1. Ce-substituted α-Ga2O3 (R-3c, 1.56% Ce on the Ga site, 6.5×10²⁰ cm⁻³), periodic array of neutral dopants, at the undoped r2SCAN lattice, no spin-orbit coupling: r²SCAN (remark: not checked against measurements; dopant states pin the Fermi level, so the carrier count is an estimate) Fermi level relative to the conduction band minimum 0.386 eV
2. AlAs (F-43m) at 6.25% Si occupancy of the Al site (1.4×10²¹ Si atoms per cm³), periodic array of neutral dopants, at the undoped r2SCAN lattice, no spin-orbit coupling: HSE06 on r2SCAN geometries (remark: not checked against measurements; the Fermi level is uncertain) Fermi level relative to the conduction band minimum 0.431 eV
3. Nb_Zn-doped MgZnO2 (Pmc21) at 6.25% site fraction, 1.3×10²¹ Nb/cm³, ordered alloy, periodic array of neutral dopants, at the undoped r2SCAN lattice, no spin-orbit coupling: LAK on r2SCAN geometries (remark: not checked against measurements) penetration of the Fermi level into the rigid conduction band of the undoped host filled with as many electrons 1.084 eV, rigid-band DOS at EF of the host at the same n-type carrier concentration 2.3e+21 per eV per cm³
4. Br-doped 2H-MoSe2 (P63/mmc) with 2.08% of Se sites substituted (6.7×10²⁰ cm⁻³), bulk layered crystal, periodic array of neutral dopants, at the undoped r2SCAN+rVV10 lattice, no spin-orbit coupling: r2SCAN on r2SCAN+rVV10 geometries (remark: not checked against measurements; the sampled k-points may miss some valleys) Fermi energy measured from the bottom of the conduction band in the dopant-free host with as many added electrons and a uniform neutralizing background 0.133 eV
5. InN (P63mc) with S on 1.39% of the N sites (4.5×10²⁰ cm⁻³), periodic array of neutral dopants, at the undoped r2SCAN lattice, no spin-orbit coupling: TASK on r2SCAN geometries (remark: not checked against measurements) Fermi energy measured from the bottom of the conduction band in the dopant-free host with as many added electrons and a uniform neutralizing background 1.181 eV
6. hexagonal wurtzite CdSe (P6₃mc) containing 2.4×10²⁰ Al per cm³ on Cd sites, 1.39% of them, periodic array of neutral dopants, at the undoped r2SCAN+rVV10 lattice, no spin-orbit coupling: r²SCAN (remark: not checked against measurements) Fermi level relative to the conduction band minimum 0.808 eV